DFT results

Cs2S2O7 (space group C2) was studied in DFT-r2SCAN, where its theoretical density equals 3.36 g/cm^3, its energy above the convex hull of competing phases equals 15 meV atom⁻¹ and its E_coh per atom equals 4.26 eV/atom. AsTeI (space group P-3m1) was studied in r2SCAN+rVV10 with independent particles and HSE06's gap, where its independent-particle electronic dielectric constant equals 15.76, its polarization-dependent absorption edge shift equals 0.07 eV and its α(589 nm) equals 25.16 per μm. BaEr2Si3O10 (space group P21/m) was studied in DFT-r2SCAN, where its high-frequency relative permittivity equals 3.05, its frequency of the lowest Γ-point optical mode equals 59 cm-1, its highest Γ-point phonon frequency including LO–TO splitting equals 1089 cm-1 and its mean polar phonon frequency equals 128 cm-1. Within r2SCAN, for the best-conducting or the mean polarisation, monoclinic Sr₅Au₄ (space group P2₁/c) is found to have a lowest plasmon energy (best-conducting or mean polarization) of 2.97 eV.